Q: What does PBEsol give for monoclinic Rh2Co3Ni in C2/m (+1% uniaxial strain parallel to [001])?
A: The N(E) within ~0.2 eV of E_F is 1.355 states/eV per atom, the spin polarization near the Fermi level is -19.94 %, the maximum spin magnetic moment on a single atom is 1.820 Bohr magnetons, the energy difference ΔE with respect to the unstrained lattice is 0.772 meV per atom and the uniaxial stress (+ tensile, − compressive) is 1.925 GPa.

Q: What does r2SCAN+SOC give for rhombohedral Pb4HgSSe4 in R3m?
A: The volume per atom is 36.0 Å³/atom.

Task: estimate the rev-vdW-DF2 result for cubic Rh3Pt in Pm-3m.
Answer: volume per atom 14.3 Å³/atom

Task: estimate the LDA result for Be2Zn4Se4STe in P1.
Answer: hole effective mass (harmonic mean over directions) 0.324 m_e

Task: estimate the r2SCAN+rVV10 result for HfPt2Se4Te2 in P-3m1 (remark: doubtful).
Answer: N(E) within ~0.2 eV of E_F 0.279 states/eV per atom

Q: What does optB86b-vdW give for orthorhombic LaYPt2 in Amm2?
A: The N(E) within ~0.2 eV of E_F is 0.677 states/eV per atom and the average Fermi velocity is 4.785 10⁵ m/s.

Q: What does PBEsol give for Cd3SSe2 in Immm?
A: The formation energy is -0.50 eV per atom.

Q: What does r2SCAN give for wolframite-type gallium niobate (remark: without LO-TO splitting)?
A: The highest optical phonon frequency at Γ is 826 cm-1.